Computed values

At the r2SCAN level, ordered Mg0.5Cd0.25Zn0.25O (P-4m2) (at 6 GPa) shows an average κ_L at 300 K of 20.87 W/(m·K), a phonon thermal conductivity κ_ph in the plane normal to c at 300 K of 27.11 W/(m·K), a κ_L along the c axis at 300 K of 8.374 W/(m·K) and an isotopically pure lattice thermal conductivity κ_pure at 300 K, averaged over x, y and z of 22.12 W/(m·K).
According to LDA, ScSCl (P-6m2) has a calculated energy band gap of 1.27 eV.
According to DD-r2SCANH, KAgSe (P4/nmm) has a calculated energy band gap of 1.90 eV.
According to N12, Cd3Hg3Se5Te (P3m1) has a formation energy from the elements of -0.34 eV per atom.
According to PBEsol, Zr3AuZn2 (P4/mmm) (remark: without LO-TO splitting) has a top zone-centre optical mode of 185 cm-1.
According to PBEsol, HfMo2CN2 (I4mm) (on the lattice of HfNb2CN2) has an out-of-plane (c-axis) ρλ product of 105.6 10⁻¹⁶ Ω m².
At the mTASK level, ordered Cs0.5K0.5Br (Fm-3m) shows a harmonic average of the effective mass of holes over crystal directions of 1.596 m₀.
At the PBEsol level, ScZr3O (Pm-3m) shows an electrical resistivity at 300 K of 37.0 μΩ-cm.